{"formula": "Co1 Si2", "sg": "Fm-3m, cubic", "case": "fluorite structure, [111] tension at a constant hydrostatic pressure of 4 GPa, other stress components relaxed, stress and strain relative to the hydrostatic state", "xc": "DFT-r2SCAN", "[1-10] lateral strain at a longitudinal tensile strain of 1% [%]": -0.3, "[1-10] lateral strain at a longitudinal tensile strain of 2.5% [%]": -0.7, "[1-10] lateral strain at a longitudinal tensile strain of 5% [%]": -1.5, "[1-10] lateral strain at a longitudinal tensile strain of 7.5% [%]": -2.3, "[1-10] lateral strain at a longitudinal tensile strain of 8.8% [%]": -2.7}